DFT results

PET-MAD-S 1.6 (machine-learned potential) run on Ti2Pt2SSe7 in P3m1, Te substituting for Se (site 6 of 7), 1 in 21 (remark: doubtful: it includes the strain energy of another functional's geometry) finished: ΔE_sub = 0.64 eV
r2SCAN+rVV10 run on tetragonal Nb₃Ir₄Zn in P4/mmm, Ni_Ir center (next to 4 Ir and 8 Nb), on 1 of 16 sublattice sites finished: ΔE_sub = 0.93 eV
HSE run on tetragonal ScNi₉Ge₂ in P4/mmm, Si_Ge center, on 1 of 8 sublattice sites finished: ΔE_sub = -0.59 eV
r²SCAN run on La2PtPdP2 in P-6m2, S substituting for P (next to 3 Pd), 1 in 8 finished: ΔE_sub = -0.30 eV
rVV10 run on trigonal SnBi₄S₇ in P-3m1, Cl_S center (site 2 of 4), on 1 of 21 sublattice sites (remark: doubtful) finished: ΔE_sub = -0.35 eV
r2SCAN+rVV10 run on monoclinic ZrO₂ in P2₁/c, Zn_Zr center, on 1 of 8 sublattice sites (remark: doubtful: it includes the strain energy of another functional's geometry) finished: ΔE_sub = 11.04 eV
HSE run on Sr4SiGe3 in Pmm2, Pb substituting for Ge (site 3 of 3), 1 in 12 finished: ΔE_sub = 0.32 eV
r2SCAN+SOC run on monoclinic ordered Cd₀.₆Hg₀.₄Se in Cm, In_Cd center (site 2 of 2), on 1 of 9 sublattice sites (remark: doubtful: it includes the strain energy of another functional's geometry) finished: ΔE_sub = 0.50 eV
BLYP run on wolframite-type MgMoO₄, Pd_Mg center, on 1 of 4 sublattice sites (remark: doubtful: it includes the strain energy of another functional's geometry) finished: ΔE_sub = 6.34 eV
vdW-DF3-opt2 run on orthorhombic Hf₂Ni₂AlSb in Fdd2, Nb_Hf center, on 1 of 8 sublattice sites finished: ΔE_sub = 1.16 eV
r²SCAN run on cubic YSc₇ in Fm-3m, Zr_Y center, on 1 of 4 sublattice sites finished: ΔE_sub = -0.28 eV
r2SCAN+rVV10 run on cubic LiZrRhSn in F-43m, Pd_Rh center, on 1 of 8 sublattice sites finished: ΔE_sub = 1.31 eV
PET-OMAD-S (machine-learned potential) run on orthorhombic Sr₂Pt₄Zn₃Ga in C222, Al_Zn center (4-fold site), on 1 of 9 sublattice sites finished: ΔE_sub = -0.71 eV
r²SCAN run on WCo3Ni4 in I4/mmm, Mn substituting for Co (next to 4 Co and 8 Ni), 1 in 12 finished: ΔE_sub = -0.55 eV
r2SCAN+rVV10 run on CaPtIn5 in P4/mmm, Fe substituting for Pt, 1 in 4 finished: ΔE_sub = 2.17 eV
PET-OMat-S (machine-learned potential) run on monoclinic In₂Al₅As₆Sb in Cm, Zn_Al center (site 1 of 5), on 1 of 10 sublattice sites finished: ΔE_sub = 0.74 eV
GGA-PBEsol run on V2WMoSi8 in P2/m, Ga substituting for Si (next to 1 Mo, 5 Si, 2 V and 2 W), 1 in 16 finished: ΔE_sub = 0.94 eV
rVV10 run on orthorhombic MoReS₃Se in Pmm2, Ga_Re center (next to 4 S and 2 Se), on 1 of 4 sublattice sites finished: ΔE_sub = 1.21 eV
GGA-PBEsol run on La6GeAs3S2 in P-1, Si substituting for As (site 2 of 2), 1 in 9 finished: ΔE_sub = 2.12 eV
r²SCAN run on tetragonal La₂InGe₂ in P4/mbm, Pb_In center, on 1 of 6 sublattice sites finished: ΔE_sub = 0.04 eV
GGA-PBEsol run on tetragonal Ti₂Ag in I4/mmm, Pd_Ag center, on 1 of 9 sublattice sites finished: ΔE_sub = -1.02 eV
MACE-MPA-0 (machine-learned potential) run on Ag2ZnF5 in Cc, Cd substituting for Zn, 1 in 4 finished: ΔE_sub = 0.22 eV
SevenNet-l3i5 (machine-learned potential) run on VPt3Se5Te3 in P3m1, In substituting for Pt (site 3 of 3), 1 in 9 (remark: doubtful: it includes the strain energy of another functional's geometry) finished: ΔE_sub = 0.35 eV
GGA-PBEsol run on trigonal Sc₂In₃AlN₆ in P31m, Si_N center (next to 3 In and 1 Sc), on 1 of 18 sublattice sites finished: ΔE_sub = 4.34 eV